Calculated properties

| Formula | Space group | System | Theory | Remark | Result |
|---|---|---|---|---|---|
| alpha-cristobalite SiO2 (101) surface carrying 4.9 × 10¹⁴ single silanols/cm² | - | band of the C-O stretch of CO bonded to Ru (the lower in wavenumber of 2 such; one mode per cell) at the reacting site after the step O-Ru(C5H5)(CO)2* + H2O → O-Ru(OH)(CO)2* + CpH (earlier: RuCpEt(CO)2 binds at O-H and loses Et as C2H6), 1.6 nm² cell | DFT-PBEsol | such values missed their lab check in r2SCAN+rVV10; the product may have lower forms | harmonic frequency 2030 1/cm |
| bare Ru(0001) | - | band of the symmetric Ru-Al stretch of Al bonded to C, O and three Ru (mixed with the skeletal bend at Al bonded to C, O and three Ru; motion of the slab's own bonds; one mode per cell) at the reacting site after the step AlMe2(OiPr) → AlMe(OiPr)* + Me*, 1.0 nm² cell | rev-vdW-DF2 | such values missed their lab check in r2SCAN+rVV10; the product may have lower forms | harmonic frequency 292 1/cm |
| bare InP(110) | - | band of the antisymmetric C-H stretch of CH3 bonded to Si (6 modes per cell) at the reacting site after the step SiMe3(NMe2) → SiMe3* + NMe2*, 1.5 nm² cell | r2SCAN+rVV10 | the product may have lower forms | intensity-weighted mean harmonic frequency 3084 1/cm; anharmonic wavenumber estimated from a Morse potential 2955 1/cm; harmonic wavenumber after deuteration (H → D) 2281 1/cm |
| molybdenite (MoS2) | P63/mmc, no. 194 | C substitutional on S paired with a Ti substitutional on Mo, 2H polytype, at the measured lattice, charge 0, Cs symmetry, local vibrational mode: the highest of 3 | DFT (r2SCAN) | - | harmonic vibrational frequency 666 1/cm; harmonic frequency with ¹³C substituted for ¹²C at the defect C atom 643 1/cm |
| hydroxylated α-Al2O3(1-102) (4.1 terminal OH/nm², 4.1 bridging OH/nm²) | - | loss peak (mostly the bend of OH bonded to three Al) in the infrared difference spectrum (after less before, reacting groups only, field normal to the surface, 20 cm-1 line width) of the step O-H* + HfCl4 → O-HfCl3* + HCl, 1.2 nm² cell | r2SCAN+rVV10 | such values missed their lab check in r2SCAN+rVV10; the product may have lower forms | harmonic frequency 1109 1/cm |
| Si(110) with adsorbed H covering the rest of the surface | - | band of the Ge-Si stretch of SiH2 bonded to Cl and Ge (one mode per cell) at the reacting site before the step SiH2Cl* → SiH* + HCl(g) (at two bonded surface atoms (Ge-SiH2Cl and Ge-H)), 1.3 nm² cell | DFT-PBEsol | less sure, as it couples to atoms that were held | harmonic frequency 329 1/cm |
| Ir(111) (clean) | - | band of the antisymmetric Pt-C stretch of CH3 bonded to Pt (2 modes per cell) at the reacting site after the step Pt(MeCp)Me3 → C9H15Pt* + H* (Pt(MeCp)Me3 dissociates at a C-H bond of the ring's methyl), 1.0 nm² cell | rev-vdW-DF2 | such values missed their lab check in r2SCAN+rVV10; the product may have lower forms | intensity-weighted mean harmonic frequency 533 1/cm |
| hexagonal La2O3 | P-3m1, no. 164 | Al substitutional on La paired with a Si substitutional on La, charge -1, C1 symmetry, local vibrational mode: the 3rd highest of 7, mainly a stretch of O-Si | HSE06 at r2SCAN's lattice | its lab check passed, but had no case like this; the structure may be metastable in r2SCAN | harmonic vibrational frequency 699 1/cm |
| Mo(110) (clean) | - | band of the bend of CH bonded to two C and two Mo (mixed with the C-C stretch of CH bonded to two C and two Mo; C-C stretch of CH bonded to two C and Mo; the 5th highest in wavenumber of 7 such; one mode per cell) at the reacting site before the step C5H5* → C5H4* + H* (earlier: Cp is adsorbed alone), 1.1 nm² cell | DFT-PBEsol | such values missed their lab check in r2SCAN+rVV10 | harmonic frequency 973 1/cm |
| NH2/NH-terminated β-Si3N4(0001) (6.0 NH2 nm⁻², 6.0 NH nm⁻²) | - | band of the rock of NH2 bonded to Si (the 2nd highest in wavenumber of 3 such; one mode per cell) at the reacting site after the step N-HfCl(NH2)2* + NH3 → N-Hf(NH2)3* + HCl (earlier: HfCl4 binds at N-H and loses Cl as HCl, then NH3 replaces the grafted group's Cl with NH2, releasing HCl (twice)), 1.5 nm² cell | DFT-PBEsol | such values missed their lab check in r2SCAN+rVV10; the product may have lower forms | harmonic frequency 946 1/cm |
| cubic diamond (C) | - | C self-interstitial paired with a C self-interstitial, charge -1, C1 symmetry, local vibrational mode: the 6th highest of 9 found about its light atoms | DFT (r2SCAN) | - | harmonic vibrational frequency 1459 1/cm; harmonic frequency with both ¹²C atoms of the defect replaced by ¹³C 1456 1/cm |
| amorphous InGaZnO4 surface with 6.9 OH groups per nm² | - | band of the O-H stretch of weakly hydrogen-bonded OH bonded to Ga (one mode per cell) at the reacting site before the step O-H* + TiCl4 → O-TiCl3* + HCl, 1.2 nm² cell | r2SCAN+rVV10 | such values missed their lab check in r2SCAN+rVV10; one small patch, and a learned potential made the glass | harmonic frequency 3688 1/cm; harmonic wavenumber after deuteration (H → D) 2685 1/cm |